Simulation summary

WC gives RuPt in P4/mmm ((001) plane strained biaxially by -0.8%) a DOS within ~0.2 eV of EF of 1.363 states/eV per atom, a Fermi-surface average of vF of 4.783 10⁵ m/s, a strain energy of 2.553 meV per atom and an average in-plane normal stress (+ tensile, − compressive) of -3.679 GPa.
rSCAN predicts that Cd₃SnTe₄ in P4/mmm has a DOS within ~0.2 eV of EF of 0.223 states/eV per atom.
revPBE predicts that LaPdInGa in Cmmm has a DOS within ~0.2 eV of EF of 0.675 states/eV per atom.
DFT-PBE gives ZrW₂TiSi₄ in Pmm2 ((100) plane strained biaxially by -0.5%) a DOS within ~0.2 eV of EF of 0.474 states/eV per atom, a strain energy of 0.910 meV per atom and an average in-plane normal stress (+ tensile, − compressive) of -1.516 GPa.
DFT-PBE gives W₂CoB₂ in Immm ([100] axis strained uniaxially by -1%) a DOS within ~0.2 eV of EF of 0.476 states/eV per atom.
DFT-PBEsol gives TiAuCu₂ in P4/mmm ((001) in-plane biaxial strain of -3%, no out-of-plane cell relaxation) a DOS within ~0.2 eV of EF of 0.776 states/eV per atom, a near-EF spin polarization of 20.40 %, a largest local spin magnetic moment μ_spin of 0.313 Bohr magnetons, a strain energy of 29.27 meV per atom and an average in-plane normal stress (+ tensile, − compressive) of -11.65 GPa.
DFT-PBEsol gives FePtPd₂ in Fm3̄m (pressurized to 6 GPa) a DOS within ~0.2 eV of EF of 0.832 states/eV per atom, a Fermi-surface average of vF of 3.020 10⁵ m/s, a near-EF spin polarization of -18.61 % and a largest local spin magnetic moment μ_spin of 3.173 Bohr magnetons.
DFT-r2SCAN gives Fe3Mn4Pt in I4/mmm (remark: doubtful: a missing or small moment may come from starting with too little spin, or none) a DOS within ~0.2 eV of EF of 1.404 states/eV per atom.
BLYP gives TiN a DOS within ~0.2 eV of EF of 0.462 states/eV per atom and a Fermi-surface average of vF of 6.514 10⁵ m/s.
DFT-PBEsol predicts that rock-salt LaSe has a DOS within ~0.2 eV of EF of 0.595 states/eV per atom and a Fermi-surface average of vF of 6.866 10⁵ m/s.
DFT-PBE gives CoNiSn2 in P-3m1 a DOS within ~0.2 eV of EF of 0.605 states/eV per atom, a Fermi-surface average of vF of 5.657 10⁵ m/s, a G_Hill of 49.64 GPa, a polycrystalline Young's modulus (Hill) of 129.7 GPa, a C11 of 155.6 GPa and a C12 of 93.30 GPa.
DFT-PBEsol gives Ta4Ag in I4/mmm a DOS within ~0.2 eV of EF of 1.075 states/eV per atom.
DFT-PBE predicts that Ca₂PdO₃ in Immm (keeping the Sr₂PdO₃ lattice) (remark: doubtful) has a DOS within ~0.2 eV of EF of 0.145 states/eV per atom.
DFT-PBEsol predicts that CsAgF₃ in I4/mcm has a DOS within ~0.2 eV of EF of 0.226 states/eV per atom.
WC predicts that MoGa in P2₁3 has a DOS within ~0.2 eV of EF of 0.722 states/eV per atom.
DFT-PBEsol gives HfTiGe₂Si₂ in C2 ((001) plane strained biaxially by +2.4%) a DOS within ~0.2 eV of EF of 0.346 states/eV per atom, a strain energy of 15.41 meV per atom and an average in-plane normal stress (+ tensile, − compressive) of 6.332 GPa.
PW91 gives cuprostibite (Cu₂Sb) a DOS within ~0.2 eV of EF of 0.319 states/eV per atom.
DFT (LDA) gives CaGa in Cmcm (on the lattice of CaSi) a DOS within ~0.2 eV of EF of 0.728 states/eV per atom.
DFT-PBE predicts that Pd has a DOS within ~0.2 eV of EF of 2.109 states/eV per atom and a Fermi-surface average of vF of 2.956 10⁵ m/s.
DFT-PBE predicts that Y₂Ag₅Al in R3̄m has a DOS within ~0.2 eV of EF of 0.579 states/eV per atom.
DFT-PBEsol gives EuZrPd₄As₂ in R3̄m (pressurized to 2 GPa) (remark: doubtful) a DOS within ~0.2 eV of EF of 0.615 states/eV per atom and a near-EF spin polarization of 64.44 %.
PBE+D3(BJ) predicts that WTiS₃Te in P3m1 has a DOS within ~0.2 eV of EF of 0.459 states/eV per atom.
PBE+SOC gives Zr₂CN in R3̄m a DOS within ~0.2 eV of EF of 0.248 states/eV per atom and a Fermi-surface average of vF of 8.092 10⁵ m/s.
WC gives CsCl-type LaHg ((001) plane strained biaxially by +1.5%) a DOS within ~0.2 eV of EF of 1.450 states/eV per atom and a Fermi-surface average of vF of 3.138 10⁵ m/s.